Simulation summary

Crystal	Symmetry	System	Functional	Remark	Result	observed
Al₂Te₃	R3	[11̄00], [0001] shear strain component = +4.5%	BLYP	doubtful	orientationally averaged effective hole mass (harmonic average) 0.507 mₑ	-
fcc Pd	-	-	GGA-PBEsol	-	length of lattice vector a 3.881 Å; volumetric mass density 12.09 g cm⁻³; mean nearest-neighbour distance 2.744 Å; shortest Pd nearest-neighbor distance 2.744 Å	a = 3.89 Å (fcc, 298 K), density 11.97 g/cm³ (cubic, 273.15 K)
ordered Sn₀.₂₅Ge₀.₁₂₅Si₀.₆₂₅	Cmm2	-	HSE06	-	calculated bandgap 0.71 eV	-
Cu3VI6O18	P-1	-	r²SCAN	-	max. atomic spin moment m_s 1.880 μ_B	-
ordered MoSe₀.₅Te₁.₅	-	nanosheet, +1% in-plane uniaxial strain perpendicular to the shortest lattice vector	GGA-PBEsol	doubtful	EA 3.69 eV	-
NbZrSr₂O₆	P4/mmm	-	optB88-vdW	doubtful: it includes the strain energy of another functional's geometry	enthalpy of formation -3.44 eV/atom	-
ZrTaCN	R3m	-	GGA-PBEsol	-	DOS within ~0.2 eV of E_F 0.297 states/eV per atom; average Fermi velocity 7.583 10⁵ m/s	-
CoHf₂P₂	P6₃/mmc	-	GGA-PBE	-	max. atomic spin moment m_s 0.250 μ_B	-
hcp Y	P63/mmc	+0.75% uniaxial strain along [11-20]	MEAM (force field)	without LO-TO splitting	ω_max(Γ) 138 cm-1	-
HfWO₄	Cmmm	-	PW91	-	DOS within ~0.2 eV of E_F 0.753 states/eV per atom	-
Sr₂SeSO₂	Cc	+3% biaxial strain in (001), no Poisson relaxation	GGA-PBEsol	-	electron effective mass m* 0.79 mₑ	-
ordered W₀.₂₅Mo₀.₇₅S₀.₇₅Se₁.₂₅	P3m1	-2.4% isotropic strain within the (0001) plane	GFN1-xTB (tight binding)	doubtful: it relaxed to a cell whose proportions differ from the given one's by over 8%	orientationally averaged effective hole mass (harmonic average) 0.961 mₑ; E_strain 12.53 meV/atom; half-trace of the in-plane stress tensor (compression negative) -4.611 GPa	-
Mn₇MgO₈	Cm	-	PBE+U	-	net spin moment 0.31 μB per atom	-
PbMgK₂O₄	F4̄3m	-	GGA-PBE	-	average volume per atom 23.6 Å3/atom	-
LaO	Fm3̄m	-	r²SCAN	-	average volume per atom 17.0 Å3/atom	-
ordered Zr₀.₂₅Ti₀.₇₅Si	Pm	-	PET-MAD-S 1.6 (machine-learned potential)	-	incompressibility 135 GPa	-